Calculated properties

With transition-state theory on HSE06-D3(BJ)//r²SCAN+rVV10, we obtain for the reaction O-SnMe(NMe2)2* + O3 → O-Sn(NMe2)2(OOOMe)* (oxidant's insertion; following O-H* + SnMe(NMe2)3 → O-SnMe(NMe2)2* + HNMe2; the grafted Sn is bonded to one O of the surface) on α-cristobalite SiO₂(101) with single silanols (one OH per surface Si) at 4.9 per nm² (A = 1.63 nm² per surface cell) (remark: not checked against measurements; a spin crossing wasn't calculated; a structure isn't fully relaxed; its electronic state is in doubt; one determinant describes ozone poorly) a log10 of the rate in s⁻¹ per unoccupied site for gas-phase reactant at 1 Torr crossing the barrier at 100 °C of -4.9, a log10 of the rate in s⁻¹ per unoccupied site for gas-phase reactant at 1 Torr crossing the barrier at 200 °C of -3.5, a log10 of the rate in s⁻¹ per unoccupied site for gas-phase reactant at 1 Torr crossing the barrier at 300 °C of -2.6 and a log10 of the rate in s⁻¹ per unoccupied site for gas-phase reactant at 1 Torr crossing the barrier at 400 °C of -1.9.